Calculated properties

Task: estimate the HSE06 hybrid DFT result for a (001)-oriented VW$_{2}$ surface (I4/mmm) (9.2 Å thick film) (remark: doubtful: it includes the strain energy of another functional's geometry).
Answer: surface energy 4.72 J/m2

Q: What does DFT-LDA give for a (100)-oriented ordered AlP$_{0.4}$As$_{0.6}$ surface (C2) (8.8 Å thick film) (remark: doubtful: it includes the strain energy of another functional's geometry)?
A: The surface energy is 1.63 J/m2.

Task: estimate the r2SCAN meta-GGA result for the (100) surface of ScZrIn (I4mm) (8.2 Å film).
Answer: surface energy 1.60 J/m2

Task: estimate the BLYP result for a (110)-oriented IrNbTaTi surface (F$\bar{4}$3m) (11.2 Å thick film) (remark: doubtful: it includes the strain energy of another functional's geometry).
Answer: surface energy 1.72 J/m2